First-principles data

1. RbBaHgAs (#216): PET-OMAD-S (machine-learned potential) volume per atom 32.3 Å3/atom
2. MoFe2ScN (#123): DFT-PBEsol (remark: not the ground state) volume per atom 12.2 Å3/atom
3. LiCa4Ga3N6 (#229): DFT (LDA) volume per atom 15.0 Å3/atom
4. InGa4P5 (#160): PET-MAD-S 1.6+D3(BJ) (machine-learned potential) volume per atom 21.0 Å3/atom
5. RbAgTe (P-6m2): r²SCANh volume per atom 34.7 Å3/atom
6. BiMoN3 (#26): DFT-r2SCAN volume per atom 14.3 Å3/atom
7. Cs2PbBr6 (#225): DFT-HSE06 volume per atom 39.3 Å3/atom
8. KSrMg4 (F-43m): DFT (LDA) volume per atom 29.9 Å3/atom